Simulation summary

Compound; System; Functional; Remark; Effective coordination number (ECN) of barium; Maximum displacement of barium atoms from their ideal sites [Å]; Mean Zr–X distance (X = bonded atom) [Å]; Smallest nearest-neighbor distance around Zr [Å]; Effective coordination number (ECN) of zirconium; Maximum displacement of zirconium atoms from their ideal sites [Å]
perovskite CaTiO3 with 6 Ca replaced by Ba and 6 Ti by Zr in a supercell of 8 formula units; one quasi-random cell, stress-free, space group P1; r2SCAN+rVV10; not checked against measurements; 10.7; 0.16; 2.094; 2.029; 5.9; 0.09